Calculated properties

[HSE06 on r²SCAN+rVV10 geometries] indium and niobium co-doped HfO2, monoclinic P21/c polymorph, 3.12% and 3.12% of cation sites respectively, relaxed lattice parameters and positions (zero stress), one Hf30InNbO64 SQS, no configurational averaging (remark: not checked against measurements): highest occupied state relative to that of the ferroelectric Pca2_1 phase (anion alignment) = 0.04 eV, conduction-band offset relative to the polar Pca21 phase (anion-aligned) = -0.06 eV
[HSE06 on r²SCAN+rVV10 geometries] antipolar Pbca HfO2 co-doped with 3.12% La and 3.12% Al on the cation sublattice and charge-compensated by 1.56% vacancies on the O sublattice, relaxed lattice parameters and positions (zero stress), one Hf30LaAlO63 SQS, no configurational averaging (remark: not checked against measurements): highest occupied state relative to that of the ferroelectric Pca2_1 phase (anion alignment) = -0.05 eV, conduction-band offset relative to the polar Pca21 phase (anion-aligned) = 0.16 eV
[HSE06 on r²SCAN+rVV10 geometries] monoclinic P21/c HfO2 with 12.5% cation-site Gd doping and 3.12% of O sites vacant for charge compensation, relaxed lattice parameters and positions (zero stress), one Hf28Gd4O62 SQS, no configurational averaging (remark: not checked against measurements; 4f levels left out): highest occupied state relative to that of the ferroelectric Pca2_1 phase (anion alignment) = -0.01 eV, conduction-band offset relative to the polar Pca21 phase (anion-aligned) = -0.07 eV
[HSE06 on r²SCAN+rVV10 geometries] P42/nmc tetragonal HfO2 containing 3.12% silicon on the metal sites, relaxed lattice parameters and positions (zero stress), one Hf31SiO64 SQS, no configurational averaging (remark: not checked against measurements): highest occupied state relative to that of the ferroelectric Pca2_1 phase (anion alignment) = -0.13 eV, conduction-band offset relative to the polar Pca21 phase (anion-aligned) = 0.11 eV